Calculated properties

With transition-state theory on optB88-vdW//r2SCAN+rVV10, we obtain for the reaction Ru(tmm)(CO)3 → Ru(tmm)(CO)2* + CO* (Ru(tmm)(CO)3 = tricarbonyl(trimethylenemethane)ruthenium) at a full inhibitor layer of butanal (bound by butanal → C4H7O* + ½ H2; 4.0 per nm²) on bare W(110) (1.48 nm² cell, gas at 10 Pa) (remark: not checked against measurements; the inhibitors move aside, over an unknown barrier; with estimated vibrations) an Arrhenius activation energy for reaction from the adsorbed state (250 °C) of 1.22 eV, a log10 of the first-order rate constant for reaction of the adsorbed species, in s⁻¹, at 250 °C of -1.3, a common logarithm of the rate coefficient for the reverse process (per second) at 250 °C of 3.2 and a log₁₀ of the forward reaction rate per surface site (s⁻¹) at 250 °C, back reaction ignored of -10.6.

With transition-state theory on rev-vdW-DF2//r2SCAN+rVV10, we obtain for the reaction SiH2I2 → SiH2I* + I* at a full inhibitor layer of aniline (bound by aniline → C6H6N* + ½ H2; 4.5 per nm²), less one molecule per cell, on clean TiN(100) surface (surface cell area 1.78 nm², p = 10 Pa) (remark: not checked against measurements; an unconfirmed saddle; with estimated vibrations) an Arrhenius activation energy for reaction from the adsorbed state (400 °C) of 0.41 eV, a log10 of the first-order rate constant for reaction of the adsorbed species, in s⁻¹, at 400 °C of 10.2, a common logarithm of the rate coefficient for the reverse process (per second) at 400 °C of 10.6 and a log₁₀ of the forward reaction rate per surface site (s⁻¹) at 400 °C, back reaction ignored of 1.9.

Calculations on the reaction O-H* + SiMe(NMe2)3 → O-SiMe(NMe2)2* + HNMe2 (SiMe(NMe2)3 = tris(dimethylamino)(methyl)silane) on amorphous SiO2 with 4.1 OH per 100 Å² of surface (surface cell area 1.45 nm², p = 10 Pa) with transition-state theory on rev-vdW-DF2//r2SCAN+rVV10 (remark: this method missed its lab check on sticking probabilities; one patch of a glass that a learned potential made; the slab has a lower form) yield an Arrhenius activation energy for reaction from the adsorbed state (250 °C) of 0.88 eV, a log10 of the first-order rate constant for reaction of the adsorbed species, in s⁻¹, at 250 °C of 3.7, a common logarithm of the rate coefficient for the reverse process (per second) at 250 °C of 0.0 and a log10 of the reactive sticking coefficient at 250 °C of -6.2.

With transition-state theory on optB88-vdW//r2SCAN+rVV10, we obtain for the reaction O-H* + HfI4 → O-HfI3* + HI on OH- and NH-terminated β-Si3N4(0001) (6.0 OH/nm², 6.0 NH/nm²) (surface cell area 1.50 nm², p = 10 Pa) (remark: r2SCAN+rVV10 missed its lab check on sticking probabilities; a lower path may exist; includes a surface proton's move; the slab has a lower form) an Arrhenius activation energy for reaction from the adsorbed state (250 °C) of 1.40 eV and a log10 of the first-order rate constant for reaction of the adsorbed species, in s⁻¹, at 250 °C of -0.1.

With transition-state theory on r2SCAN+rVV10, we obtain for the reaction MoCl5 → MoCl4* + Cl* at a full inhibitor layer of bis(dimethylamino)dimethylsilane (bound by SiMe2(NMe2)2 + H* → SiC4H12N* + C2H7N; 2.3 per nm²), less one molecule per cell, on hydroxylated m-ZrO2(-111) surface (4.5 bridging OH/nm²) (surface cell area 1.33 nm², p = 10 Pa) (remark: not checked against measurements; from a constrained structure, not a true saddle; with estimated vibrations) an Arrhenius activation energy for reaction from the adsorbed state (400 °C) of 0.92 eV, a log10 of the frequency factor for reaction of the adsorbed molecule in s⁻¹ at 400 °C of 13.6, a log10 of the first-order rate constant for reaction of the adsorbed species, in s⁻¹, at 400 °C of 6.7 and a log₁₀ of the forward reaction rate per surface site (s⁻¹) at 400 °C, back reaction ignored of 4.1.

With transition-state theory on HSE06-D3(BJ)//r2SCAN+rVV10, we obtain for the reaction MoOCl3* + H2 → MoHOCl2* + HCl on a-HfO2 (6.7 OH/nm²) after dissociative adsorption of MoOCl4 into MoOCl3* and Cl* (surface cell area 1.19 nm², p = 10 Pa) (remark: not checked against measurements; a lower path may exist; one patch of a glass that a learned potential made; the precursor's own reaction is doubtful; the reference surface relaxed to a lower form) an Arrhenius activation energy for reaction from the adsorbed state (250 °C) of 1.17 eV, a log10 of the first-order rate constant for reaction of the adsorbed species, in s⁻¹, at 250 °C of -2.6 and a log10 of the reactive sticking coefficient at 250 °C of -14.4.

With transition-state theory on r2SCAN+rVV10, we obtain for the reaction HfCl4 → HfCl3* + Cl* at a full inhibitor layer of isopropanol (bound by iPrOH → C3H7O* + ½ H2; 3.8 per nm²) on clean (0001) surface of ruthenium (surface cell area 1.57 nm², p = 10 Pa) (remark: not checked against measurements; from a constrained structure, not a true saddle; the inhibitors move aside, over an unknown barrier; the top may be a constrained point on the way into the layer; with estimated vibrations) an Arrhenius activation energy for reaction from the adsorbed state (250 °C) of 0.27 eV, a log10 of the frequency factor for reaction of the adsorbed molecule in s⁻¹ at 250 °C of 13.0, a log10 of the first-order rate constant for reaction of the adsorbed species, in s⁻¹, at 250 °C of 10.4, a common logarithm of the rate coefficient for the reverse process (per second) at 250 °C of -4.6 and a log10 of the reactive sticking coefficient at 250 °C of -2.9.

With transition-state theory on optB88-vdW//r2SCAN+rVV10, we obtain for the reaction MoF6 → MoF5* + F* on bare cubic TaN(100), distorted (surface cell area 1.54 nm², p = 10 Pa) (remark: r2SCAN+rVV10 missed its lab check on sticking probabilities; a lower path may exist; a structure isn't fully relaxed; its electronic state is in doubt; the ideal slab's distortion is peculiar to this cell) an Arrhenius activation energy for reaction from the adsorbed state (250 °C) of 0.11 eV, a log10 of the first-order rate constant for reaction of the adsorbed species, in s⁻¹, at 250 °C of 12.0, a common logarithm of the rate coefficient for the reverse process (per second) at 250 °C of -10.7 and a log10 of the reactive sticking coefficient at 250 °C of 0.0.

With transition-state theory on ωB97M-V//r2SCAN+rVV10, we obtain for the reaction O-[C2H6ClSi]* + MoO2Cl2 → O-MoO2Cl* + [C2H6ClSi]Cl at a full inhibitor layer of dichlorodimethylsilane (bound by SiMe2Cl2 + H* → SiC2H6Cl* + HCl; 3.6 per nm²) on amorphous Al2O3 with 7.2 OH per 100 Å² of surface (surface cell area 1.11 nm², p = 10 Pa) (remark: not checked against measurements; one patch of a glass that a learned potential made; the slab has a lower form; with estimated vibrations) an Arrhenius activation energy for reaction from the adsorbed state (400 °C) of 2.00 eV, a log10 of the first-order rate constant for reaction of the adsorbed species, in s⁻¹, at 400 °C of -2.6, a common logarithm of the rate coefficient for the reverse process (per second) at 400 °C of 8.8 and a log10 of the reactive sticking coefficient at 400 °C of -16.6.

With transition-state theory on optB88-vdW//r2SCAN+rVV10, we obtain for the reaction MoO2Cl2 → MoOCl2* + O* at a full inhibitor layer of thiophene (bound by thiophene → C4H4S*; 2.6 per nm²) on bare Mo(110) (1.54 nm² cell, gas at 10 Pa) (remark: not checked against measurements; with estimated vibrations) an Arrhenius activation energy for reaction from the adsorbed state (400 °C) of 0.95 eV, a log10 of the first-order rate constant for reaction of the adsorbed species, in s⁻¹, at 400 °C of 6.1, a common logarithm of the rate coefficient for the reverse process (per second) at 400 °C of 12.5 and a log₁₀ of the forward reaction rate per surface site (s⁻¹) at 400 °C, back reaction ignored of 4.2.

Calculations on the reaction Si-H* + BuPO3H2 → Si-O2P(OH)Bu* + H2 (BuPO3H2 = butylphosphonic acid) on Si(100)-(2×1), with one H on each dimer atom (1.18 nm² cell, gas at 10 Pa) with transition-state theory on ωB97M-V//r2SCAN+rVV10 (remark: r2SCAN+rVV10 missed its lab check on sticking probabilities) yield an Arrhenius activation energy for reaction from the adsorbed state (250 °C) of 1.01 eV, a log10 of the first-order rate constant for reaction of the adsorbed species, in s⁻¹, at 250 °C of 2.0, a common logarithm of the rate coefficient for the reverse process (per second) at 250 °C of -4.3 and a log10 of the reactive sticking coefficient at 250 °C of -9.9.

Calculations on the reaction Ru(EtCp)2 → C14H17Ru* + H* (by C-H scission, and then H2O leaves to the gas; Ru(EtCp)2 = bis(ethylcyclopentadienyl)ruthenium) at a full inhibitor layer of acetylacetone (enol) (bound by Hacac + OH* → C5H7O2* + H2O; 2.8 per nm²) on wurtzite CoO(0001) with 5.7 bridging OH per nm² (a model of cobalt's native oxide) (1.40 nm² cell, gas at 10 Pa) with transition-state theory on r2SCAN+rVV10 (remark: not checked against measurements; from a constrained structure, not a true saddle; other bonds change too; the highest top is that of the by-product's leaving; the true top may be higher; with estimated vibrations) yield an Arrhenius activation energy for reaction from the adsorbed state (250 °C) of 3.25 eV, a log10 of the frequency factor for reaction of the adsorbed molecule in s⁻¹ at 250 °C of 13.2, a log10 of the first-order rate constant for reaction of the adsorbed species, in s⁻¹, at 250 °C of -18.1 and a log10 of the reactive sticking coefficient at 250 °C of -29.7.